1. rock-salt CaSe (Fm-3m), Te substituting for Se, 1 in 16: LAK (remark: doubtful: it includes the strain energy of another functional's geometry) energy of substitution 1.23 eV
2. Al2CuNi (P2/m), Si_Al (next to 6 Al, 2 Cu and 4 Ni), on 1 of 16 sublattice sites: r2SCAN meta-GGA (remark: doubtful: it includes the strain energy of another functional's geometry) energy of substitution 0.30 eV
3. ordered Ge1.5Si1.5N4 (Imm2), B_Ge (6-fold site), on 1 of 6 sublattice sites: DFT (PBEsol) energy of substitution 1.32 eV
4. ordered Sn0.5Ge0.5Se0.5Te0.5 (R3m), Sb_Te, on 1 of 7 sublattice sites: PET-MAD-S 1.6 (machine-learned potential) energy of substitution 0.57 eV